Relaxed structures from a DFT study of Si substituting for Ir at the coincidence interface of IrAl(110) with Ta-terminated WC-type TaN(0001)

They can include metastable forms and reference structures, such as a clean host or a free molecule. Learned potentials proposed many of the starting structures, and made any amorphous part.

A slab (Al54Ir53N48SiTa64), relaxed in r2SCAN with the first 50 atoms held:
220
Lattice="8.9807 4.2335 0 -8.9807 8.4671 0 0 0 34.85" pbc="T T F"
N -1.95 5.707 13.745
N 2.542 7.819 13.743
N -0.244 8.087 13.735
N -3.048 8.346 13.741
N 0.279 0.396 13.771
N 4.77 2.49 13.796
N 1.943 2.751 13.801
N -0.867 3.027 13.798
N 6.431 4.882 13.774
N 3.621 5.139 13.768
N 0.834 5.423 13.755
N -4.744 5.977 13.754
N 5.324 7.54 13.77
N -5.87 8.606 13.757
N 1.433 10.465 13.773
N -1.383 10.711 13.787
Ta 7.754 3.913 15.245
Ta 4.907 4.146 15.25
Ta 2.093 4.402 15.232
Ta -0.686 4.708 15.226
Ta -3.432 4.993 15.222
Ta 3.816 6.78 15.239
Ta 1.089 7.094 15.209
Ta -1.684 7.385 15.189
Ta -4.498 7.653 15.209
Ta -7.346 7.911 15.234
Ta 2.78 9.493 15.228
Ta -0.026 9.739 15.248
Ta 3.264 1.744 15.273
Ta 0.398 1.987 15.285
Ta 6.559 6.486 15.271
Ta -2.857 9.975 15.262
Ir -1.328 6.019 17.545
Ir 1.797 1.844 17.639
Al -2.725 3.888 17.629
Al 6.279 3.965 17.634
Ir 1.757 6.003 17.62
Ir -4.348 6.069 17.555
Al 3.213 8.14 17.605
Al -5.789 8.193 17.612
Al -2.82 8.19 17.594
Al 0.174 8.168 17.595
Ir -4.238 10.334 17.624
Ir -1.291 10.347 17.609
Ir 1.663 10.329 17.58
Al 0.239 12.428 17.623
Ir -1.173 1.817 17.67
Al 0.322 3.906 17.663
Al 3.326 3.947 17.651
Ir 4.801 6.023 17.682
Ta 3.279 1.808 6.509
Ta 0.472 2.071 6.51
Ta -2.334 2.334 6.508
Ta 7.769 3.925 6.51
Ta 4.963 4.188 6.51
Ta 2.157 4.451 6.507
Ta -0.649 4.715 6.504
Ta -3.455 4.981 6.502
Ta 3.841 6.833 6.505
Ta 1.035 7.098 6.501
Ta -1.772 7.364 6.5
Ta -4.579 7.629 6.502
Ta -7.386 7.894 6.507
Ta 2.719 9.481 6.502
Ta -0.088 9.746 6.503
Ta -2.895 10.011 6.506
N 0.283 0.398 7.984
N 4.774 2.515 7.984
N 1.967 2.778 7.985
N -0.839 3.041 7.984
N 6.457 4.895 7.986
N 3.651 5.159 7.983
N 0.846 5.423 7.979
N -1.96 5.689 7.976
N -4.766 5.955 7.976
N 5.336 7.54 7.98
N 2.531 7.806 7.977
N -0.275 8.072 7.975
N -3.082 8.338 7.976
N -5.89 8.602 7.981
N 1.408 10.454 7.978
N -1.399 10.719 7.981
Ta 3.28 1.801 9.416
Ta 0.473 2.064 9.418
Ta -2.334 2.328 9.415
Ta 7.771 3.918 9.416
Ta 4.963 4.18 9.416
Ta 2.157 4.444 9.413
Ta -0.648 4.709 9.409
Ta -3.453 4.975 9.406
Ta 3.842 6.826 9.409
Ta 1.038 7.092 9.403
Ta -1.768 7.358 9.401
Ta -4.575 7.624 9.405
Ta -7.383 7.888 9.412
Ta 2.722 9.475 9.406
Ta -0.084 9.741 9.408
Ta -2.892 10.005 9.412
N 0.283 0.394 10.876
N 4.774 2.51 10.876
N 1.964 2.772 10.877
N -0.843 3.036 10.876
N 6.455 4.889 10.878
N 3.649 5.152 10.874
N 0.844 5.419 10.866
N -1.959 5.687 10.861
N -4.762 5.955 10.861
N 5.335 7.536 10.87
N 2.534 7.805 10.862
N -0.269 8.073 10.857
N -3.077 8.337 10.859
N -5.887 8.599 10.868
N 1.413 10.454 10.865
N -1.396 10.717 10.871
Ta 3.279 1.799 12.335
Ta 0.464 2.061 12.34
Ta -2.342 2.325 12.334
Ta 7.767 3.916 12.336
Ta 4.955 4.175 12.337
Ta 2.148 4.439 12.328
Ta -0.653 4.707 12.321
Ta -3.453 4.978 12.316
Ta 3.838 6.826 12.322
Ta 1.041 7.096 12.309
Ta -1.759 7.364 12.303
Ta -4.566 7.629 12.313
Ta -7.38 7.892 12.328
Ta 2.728 9.482 12.316
Ta -0.077 9.747 12.321
Ta -2.888 10.007 12.328
Al -5.769 6.037 19.699
Al -2.775 6.034 19.68
Al 0.231 6.039 19.685
Al 3.244 6.045 19.733
Ir -1.273 8.157 19.731
Ir 1.724 8.158 19.737
Al -2.745 10.283 19.749
Al 0.231 10.278 19.722
Al 0.265 1.817 19.781
Al 3.255 1.819 19.77
Ir -1.246 3.924 19.774
Ir 1.763 3.918 19.801
Ir 4.756 3.923 19.824
Ir 7.736 3.937 19.812
Al 6.249 6.049 19.77
Ir -7.243 8.175 19.781
Ir -4.26 8.168 19.753
Ir 4.725 8.162 19.759
Ir -4.254 6.045 21.849
Ir -1.257 6.045 21.841
Al -2.75 8.152 21.848
Al 0.248 8.154 21.842
Ir -1.253 1.818 21.895
Ir 1.746 1.81 21.893
Al -2.756 3.933 21.874
Al 0.247 3.933 21.884
Al 3.25 3.929 21.901
Al 6.24 3.926 21.909
Ir 1.741 6.045 21.857
Ir 4.735 6.051 21.888
Al -5.747 8.157 21.863
Al 3.228 8.161 21.868
Ir -4.239 10.268 21.89
Ir -1.251 10.266 21.869
Ir 1.736 10.275 21.853
Al 0.236 12.393 21.88
Ir -4.246 8.154 23.948
Ir -1.241 8.155 23.937
Al 0.244 1.815 24.015
Al 3.252 1.816 24.018
Ir -1.258 3.935 23.972
Ir 1.747 3.927 23.979
Ir 4.74 3.914 24.01
Ir 7.737 3.918 23.99
Al -5.744 6.032 23.997
Al -2.761 6.034 23.989
Al 0.244 6.041 23.989
Al 3.232 6.048 24.01
Al 6.233 6.045 24.021
Ir -7.252 8.155 23.952
Ir 1.732 8.165 23.967
Ir 4.728 8.175 23.991
Al -2.748 10.281 24.014
Al 0.245 10.272 24
Al -5.8 8.155 26.008
Al -2.689 8.157 26
Ir -1.239 1.803 26.06
Ir 1.762 1.812 26.067
Al 0.243 3.929 26.119
Ir -1.274 6.041 26.053
Ir 4.732 6.045 26.072
Ir -4.254 6.137 26.121
Ir 1.724 6.053 26.051
Al 3.22 8.154 26.147
Ir -4.237 10.175 26.137
Ir -1.251 10.278 26.074
Ir 1.741 10.271 26.069
Al -2.76 3.918 26.153
Al 3.245 3.938 26.163
Al 6.248 3.933 26.162
Al 0.196 8.153 26.164
Al 0.293 12.397 26.176
Ir -1.212 3.88 28.123
Ir 4.763 3.923 28.141
Ir 1.694 3.978 28.126
Ir 7.824 3.969 28.147
Ir 1.645 8.121 28.137
Ir -6.961 8.168 28.149
Si -4.242 8.159 28.054
Ir -1.532 8.151 28.144
Ir 4.703 8.164 28.132
Al 0.309 1.8 28.397
Al 3.164 1.979 28.375
Al -5.849 5.889 28.377
Al -2.682 5.878 28.36
Al 3.228 6.038 28.361
Al 0.174 6.059 28.387
Al 6.235 6.052 28.365
Al 0.245 10.276 28.364
Al -2.64 10.433 28.386

A slab (Al54Ir53N48SiTa64), relaxed in r2SCAN with the first 50 atoms held:
220
Lattice="8.9807 4.2335 0 -8.9807 8.4671 0 0 0 34.85" pbc="T T F"
N -1.95 5.707 13.745
N 2.542 7.819 13.743
N -0.244 8.087 13.735
N -3.048 8.346 13.741
N 0.279 0.396 13.771
N 4.77 2.49 13.796
N 1.943 2.751 13.801
N -0.867 3.027 13.798
N 6.431 4.882 13.774
N 3.621 5.139 13.768
N 0.834 5.423 13.755
N -4.744 5.977 13.754
N 5.324 7.54 13.77
N -5.87 8.606 13.757
N 1.433 10.465 13.773
N -1.383 10.711 13.787
Ta 7.754 3.913 15.245
Ta 4.907 4.146 15.25
Ta 2.093 4.402 15.232
Ta -0.686 4.708 15.226
Ta -3.432 4.993 15.222
Ta 3.816 6.78 15.239
Ta 1.089 7.094 15.209
Ta -1.684 7.385 15.189
Ta -4.498 7.653 15.209
Ta -7.346 7.911 15.234
Ta 2.78 9.493 15.228
Ta -0.026 9.739 15.248
Ta 3.264 1.744 15.273
Ta 0.398 1.987 15.285
Ta 6.559 6.486 15.271
Ta -2.857 9.975 15.262
Ir -1.328 6.019 17.545
Ir 1.797 1.844 17.639
Al -2.725 3.888 17.629
Al 6.279 3.965 17.634
Ir 1.757 6.003 17.62
Ir -4.348 6.069 17.555
Al 3.213 8.14 17.605
Al -5.789 8.193 17.612
Al -2.82 8.19 17.594
Al 0.174 8.168 17.595
Ir -4.238 10.334 17.624
Ir -1.291 10.347 17.609
Ir 1.663 10.329 17.58
Al 0.239 12.428 17.623
Ir -1.173 1.817 17.67
Al 0.322 3.906 17.663
Al 3.326 3.947 17.651
Ir 4.801 6.023 17.682
Ta 3.279 1.808 6.509
Ta 0.473 2.071 6.51
Ta -2.334 2.334 6.508
Ta 7.769 3.925 6.51
Ta 4.963 4.188 6.51
Ta 2.157 4.451 6.507
Ta -0.649 4.716 6.504
Ta -3.455 4.981 6.502
Ta 3.841 6.833 6.505
Ta 1.035 7.098 6.501
Ta -1.772 7.364 6.5
Ta -4.579 7.629 6.502
Ta -7.386 7.894 6.507
Ta 2.719 9.481 6.502
Ta -0.088 9.747 6.503
Ta -2.895 10.011 6.506
N 0.283 0.398 7.984
N 4.774 2.515 7.984
N 1.967 2.778 7.985
N -0.839 3.042 7.984
N 6.457 4.895 7.986
N 3.651 5.159 7.983
N 0.846 5.423 7.979
N -1.96 5.689 7.976
N -4.766 5.955 7.976
N 5.336 7.54 7.98
N 2.531 7.806 7.977
N -0.275 8.072 7.975
N -3.082 8.338 7.976
N -5.89 8.602 7.981
N 1.408 10.454 7.978
N -1.399 10.719 7.981
Ta 3.28 1.801 9.416
Ta 0.473 2.064 9.418
Ta -2.334 2.328 9.415
Ta 7.771 3.918 9.416
Ta 4.963 4.18 9.416
Ta 2.157 4.444 9.413
Ta -0.648 4.709 9.409
Ta -3.453 4.975 9.406
Ta 3.842 6.826 9.409
Ta 1.038 7.092 9.403
Ta -1.768 7.358 9.401
Ta -4.575 7.624 9.405
Ta -7.383 7.888 9.412
Ta 2.722 9.475 9.405
Ta -0.084 9.741 9.408
Ta -2.892 10.005 9.412
N 0.283 0.394 10.876
N 4.774 2.51 10.876
N 1.964 2.772 10.877
N -0.843 3.036 10.876
N 6.455 4.889 10.878
N 3.649 5.152 10.874
N 0.844 5.419 10.866
N -1.959 5.687 10.861
N -4.762 5.955 10.861
N 5.335 7.536 10.87
N 2.534 7.805 10.862
N -0.269 8.073 10.857
N -3.077 8.337 10.859
N -5.887 8.599 10.868
N 1.413 10.454 10.865
N -1.396 10.717 10.871
Ta 3.279 1.799 12.335
Ta 0.464 2.061 12.34
Ta -2.342 2.325 12.334
Ta 7.767 3.916 12.336
Ta 4.955 4.175 12.337
Ta 2.148 4.439 12.328
Ta -0.653 4.707 12.321
Ta -3.453 4.978 12.316
Ta 3.838 6.826 12.322
Ta 1.041 7.096 12.309
Ta -1.759 7.364 12.303
Ta -4.567 7.629 12.313
Ta -7.38 7.892 12.328
Ta 2.728 9.482 12.316
Ta -0.077 9.747 12.321
Ta -2.888 10.007 12.328
Al -5.768 6.039 19.697
Al -2.775 6.036 19.678
Al 0.237 6.038 19.693
Al 3.243 6.045 19.739
Ir -4.26 8.169 19.739
Ir -1.272 8.156 19.735
Ir 1.722 8.158 19.738
Al -2.745 10.281 19.747
Al 0.231 10.277 19.723
Al 0.26 1.816 19.787
Al 3.252 1.816 19.769
Ir -1.245 3.923 19.772
Ir 1.762 3.917 19.799
Ir 4.754 3.925 19.82
Ir 7.738 3.938 19.812
Al 6.247 6.048 19.778
Ir -7.243 8.176 19.784
Ir 4.725 8.159 19.756
Ir -1.258 6.041 21.839
Ir -4.254 6.061 21.826
Ir -1.256 1.818 21.903
Ir 1.745 1.812 21.895
Al -2.757 3.933 21.864
Al 0.251 3.932 21.884
Al 3.245 3.929 21.898
Al 6.236 3.925 21.896
Ir 1.746 6.044 21.867
Ir 4.731 6.048 21.896
Al -5.746 8.157 21.874
Al -2.752 8.153 21.857
Al 0.243 8.15 21.858
Al 3.233 8.16 21.858
Ir -4.241 10.253 21.87
Ir -1.25 10.27 21.867
Ir 1.737 10.272 21.852
Al 0.246 12.396 21.891
Al 0.234 1.815 24.026
Al 3.236 1.805 24.007
Ir -1.261 3.923 23.97
Ir 1.747 3.934 23.985
Ir 4.738 3.917 23.979
Ir 7.724 3.932 23.982
Al -5.748 6.042 23.981
Al 0.24 6.04 23.982
Al -2.754 6.053 23.973
Ir 1.753 8.148 23.961
Ir -7.245 8.158 23.976
Ir -4.25 8.154 23.974
Ir -1.25 8.153 23.955
Ir 4.734 8.172 23.955
Al -2.744 10.26 23.994
Al 0.253 10.269 23.989
Al 3.304 6.044 24.103
Al 6.164 6.046 24.059
Ir 1.706 6.04 26.041
Ir -1.267 6.059 26.039
Ir -1.234 10.256 26.043
Ir 1.748 10.267 26.043
Ir -1.344 1.808 26.082
Ir 1.736 1.813 26.059
Al 6.288 3.831 26.111
Al 0.235 3.918 26.141
Al -2.704 4.013 26.098
Al 3.255 3.973 26.132
Ir -4.263 6.021 26.051
Al 3.254 8.107 26.121
Al -5.743 8.156 26.14
Al -2.751 8.157 26.138
Al 0.257 8.159 26.122
Ir -4.249 10.29 26.062
Al 0.251 12.393 26.152
Si 5.117 6.037 26.763
Ir -1.241 3.918 28.141
Ir 1.764 3.932 28.118
Ir 7.732 3.926 28.148
Ir 4.797 4.097 28.105
Ir 4.801 7.98 28.097
Ir 1.764 8.148 28.113
Ir -7.233 8.156 28.127
Ir -4.237 8.154 28.117
Ir -1.219 8.158 28.114
Al 3.252 1.813 28.316
Al -5.74 6.031 28.302
Al -2.726 6.047 28.313
Al -2.721 10.264 28.325
Al 0.283 1.807 28.362
Al 0.227 6.034 28.373
Al 0.252 10.279 28.356
Al 3.08 6.042 28.56
Al 6.534 6.041 28.921

A slab (Al54Ir53N48SiTa64), relaxed in r2SCAN with the first 50 atoms held:
220
Lattice="8.9807 4.2335 0 -8.9807 8.4671 0 0 0 34.85" pbc="T T F"
N -1.95 5.707 13.745
N 2.542 7.819 13.743
N -0.244 8.087 13.735
N -3.048 8.346 13.741
N 0.279 0.396 13.771
N 4.77 2.49 13.796
N 1.943 2.751 13.801
N -0.867 3.027 13.798
N 6.431 4.882 13.774
N 3.621 5.139 13.768
N 0.834 5.423 13.755
N -4.744 5.977 13.754
N 5.324 7.54 13.77
N -5.87 8.606 13.757
N 1.433 10.465 13.773
N -1.383 10.711 13.787
Ta 7.754 3.913 15.245
Ta 4.907 4.146 15.25
Ta 2.093 4.402 15.232
Ta -0.686 4.708 15.226
Ta -3.432 4.993 15.222
Ta 3.816 6.78 15.239
Ta 1.089 7.094 15.209
Ta -1.684 7.385 15.189
Ta -4.498 7.653 15.209
Ta -7.346 7.911 15.234
Ta 2.78 9.493 15.228
Ta -0.026 9.739 15.248
Ta 3.264 1.744 15.273
Ta 0.398 1.987 15.285
Ta 6.559 6.486 15.271
Ta -2.857 9.975 15.262
Ir -1.328 6.019 17.545
Ir 1.797 1.844 17.639
Al -2.725 3.888 17.629
Al 6.279 3.965 17.634
Ir 1.757 6.003 17.62
Ir -4.348 6.069 17.555
Al 3.213 8.14 17.605
Al -5.789 8.193 17.612
Al -2.82 8.19 17.594
Al 0.174 8.168 17.595
Ir -4.238 10.334 17.624
Ir -1.291 10.347 17.609
Ir 1.663 10.329 17.58
Al 0.239 12.428 17.623
Ir -1.173 1.817 17.67
Al 0.322 3.906 17.663
Al 3.326 3.947 17.651
Ir 4.801 6.023 17.682
Ta 3.279 1.808 6.509
Ta 0.472 2.071 6.51
Ta -2.334 2.334 6.508
Ta 7.769 3.925 6.51
Ta 4.963 4.188 6.51
Ta 2.157 4.451 6.507
Ta -0.649 4.716 6.504
Ta -3.455 4.981 6.502
Ta 3.841 6.833 6.505
Ta 1.035 7.098 6.501
Ta -1.772 7.364 6.5
Ta -4.579 7.629 6.503
Ta -7.386 7.894 6.507
Ta 2.719 9.481 6.502
Ta -0.088 9.746 6.503
Ta -2.895 10.011 6.506
N 0.283 0.398 7.984
N 4.774 2.515 7.984
N 1.967 2.778 7.985
N -0.839 3.042 7.984
N 6.457 4.895 7.986
N 3.651 5.159 7.983
N 0.846 5.423 7.979
N -1.96 5.689 7.976
N -4.766 5.955 7.976
N 5.336 7.54 7.98
N 2.531 7.806 7.977
N -0.275 8.072 7.975
N -3.082 8.338 7.976
N -5.89 8.602 7.981
N 1.408 10.454 7.978
N -1.399 10.719 7.981
Ta 3.28 1.801 9.416
Ta 0.473 2.064 9.418
Ta -2.334 2.328 9.415
Ta 7.771 3.918 9.416
Ta 4.963 4.18 9.416
Ta 2.157 4.444 9.413
Ta -0.648 4.709 9.409
Ta -3.453 4.975 9.406
Ta 3.842 6.826 9.409
Ta 1.038 7.092 9.403
Ta -1.768 7.358 9.401
Ta -4.575 7.624 9.405
Ta -7.383 7.888 9.412
Ta 2.722 9.475 9.405
Ta -0.084 9.741 9.408
Ta -2.892 10.005 9.412
N 0.283 0.394 10.876
N 4.774 2.51 10.876
N 1.964 2.772 10.877
N -0.843 3.036 10.876
N 6.455 4.889 10.878
N 3.649 5.152 10.874
N 0.844 5.419 10.866
N -1.959 5.687 10.861
N -4.762 5.955 10.861
N 5.335 7.536 10.87
N 2.534 7.805 10.862
N -0.269 8.073 10.857
N -3.077 8.337 10.859
N -5.888 8.599 10.868
N 1.413 10.454 10.865
N -1.396 10.717 10.871
Ta 3.279 1.799 12.335
Ta 0.464 2.061 12.34
Ta -2.342 2.325 12.334
Ta 7.767 3.916 12.336
Ta 4.955 4.175 12.337
Ta 2.148 4.439 12.328
Ta -0.653 4.707 12.321
Ta -3.453 4.978 12.316
Ta 3.838 6.826 12.322
Ta 1.041 7.096 12.309
Ta -1.759 7.364 12.303
Ta -4.567 7.629 12.313
Ta -7.38 7.892 12.328
Ta 2.728 9.482 12.316
Ta -0.077 9.747 12.321
Ta -2.888 10.007 12.328
Al -5.768 6.038 19.698
Al -2.774 6.036 19.679
Al 0.235 6.038 19.691
Al 3.245 6.045 19.74
Ir -4.26 8.168 19.738
Ir -1.272 8.156 19.734
Ir 1.722 8.157 19.737
Al -2.745 10.281 19.746
Al 0.231 10.277 19.723
Al 0.258 1.816 19.789
Al 3.253 1.816 19.767
Ir -1.245 3.924 19.772
Ir 1.762 3.917 19.799
Ir 4.756 3.925 19.82
Ir 7.738 3.937 19.813
Al 6.249 6.048 19.777
Ir -7.244 8.176 19.785
Ir 4.727 8.16 19.756
Ir -1.255 6.042 21.842
Ir -4.251 6.06 21.826
Ir -1.259 1.818 21.906
Ir 1.748 1.813 21.892
Al -2.752 3.933 21.87
Al 0.243 3.932 21.884
Al 3.25 3.929 21.892
Al 6.236 3.926 21.9
Ir 1.744 6.045 21.865
Ir 4.739 6.05 21.896
Al -5.744 8.155 21.872
Al -2.75 8.152 21.859
Al 0.239 8.15 21.854
Al 3.233 8.161 21.854
Ir -4.239 10.251 21.869
Ir -1.252 10.268 21.867
Ir 1.735 10.27 21.851
Al 0.241 12.396 21.895
Al 0.249 1.813 24.007
Al 3.246 1.794 24.002
Ir -1.257 3.924 23.978
Ir 1.751 3.936 23.978
Ir 4.735 3.918 23.98
Ir 7.716 3.933 23.985
Al -5.746 6.049 23.976
Al -2.744 6.042 23.978
Al 0.253 6.038 24
Al 3.3 6.047 24.046
Ir 1.745 8.149 23.959
Ir -7.242 8.155 23.969
Ir -4.241 8.151 23.973
Ir -1.246 8.15 23.961
Ir 4.733 8.173 23.955
Al -2.742 10.268 23.999
Al 0.238 10.273 23.989
Al 6.159 6.047 24.116
Ir -1.218 1.811 26.05
Ir -4.241 6.021 26.048
Ir -1.248 6.035 26.044
Ir -1.256 10.275 26.048
Ir 1.726 10.285 26.038
Ir 1.756 1.787 26.054
Al 3.188 3.833 26.109
Al -2.769 3.877 26.121
Al 0.252 3.934 26.141
Al 6.217 3.973 26.138
Ir 1.83 6.041 26.073
Al -5.739 8.151 26.143
Al -2.747 8.152 26.135
Al 0.241 8.15 26.141
Al 3.186 8.246 26.092
Ir -4.227 10.29 26.065
Al 0.233 12.385 26.134
Si 4.34 6.037 26.766
Ir -1.279 3.915 28.114
Ir 1.727 3.928 28.146
Ir 7.709 3.93 28.123
Ir 4.666 4.098 28.107
Ir 4.672 7.98 28.095
Ir -7.271 8.15 28.12
Ir 1.743 8.15 28.137
Ir -4.251 8.152 28.117
Ir -1.255 8.152 28.12
Al 3.216 1.796 28.324
Al -5.767 6.044 28.316
Al -2.761 6.031 28.304
Al -2.747 10.277 28.31
Al 0.261 1.813 28.382
Al 0.206 6.039 28.352
Al 0.242 10.261 28.355
Al 6.387 6.037 28.558
Al 2.933 6.038 28.927
